We ran r2SCAN-L on a neutral vacant Ti site (site 3 of 3) in NaSe8Ti5 [C2/m, no. 12] (28-atom supercell) and found that its electronic DOS in a window of about ±0.4 eV centered on the Fermi energy is 0.627 states/eV per atom. When Se incorporated on the S sublattice (4-fold site) in MgS8Ti4 [R-3m, no. 166] (with 3.12% selenium) is calculated with DFT-HSE06, the electronic DOS in a window of about ±0.4 eV centered on the Fermi energy is 0.337 states/eV per atom. We ran DFT-PBEsol on Ba3LaO9Ta2 [P-3m1, no. 164] and found that its electronic DOS in a window of about ±0.4 eV centered on the Fermi energy is 0.210 states/eV per atom. When a neutral vacant Mo site in MoPd5 [Cmmm, no. 65] (36-atom supercell) is calculated with DFT-r2SCAN, the electronic DOS in a window of about ±0.4 eV centered on the Fermi energy is 0.919 states/eV per atom. We ran DFT-r2SCAN on a neutral Hf vacancy in HfPdGe [P63mc] (36-atom cell) and found that its electronic DOS in a window of about ±0.4 eV centered on the Fermi energy is 0.360 states/eV per atom. We ran DFT-HSE06 on Ta5Au [Cmmm] and found that its electronic DOS in a window of about ±0.4 eV centered on the Fermi energy is 0.691 states/eV per atom. We ran HSE12 on Li incorporated on the Mg sublattice (next to 12 Mg) in BiCuMg14 [P-6m2, no. 187] (1 out of 28) and found that its electronic DOS in a window of about ±0.4 eV centered on the Fermi energy is 0.337 states/eV per atom. When Si substituting for As in rock-salt InAs [Fm-3m] (12.5% Si) is calculated with LAK, the electronic DOS in a window of about ±0.4 eV centered on the Fermi energy is 0.518 states/eV per atom.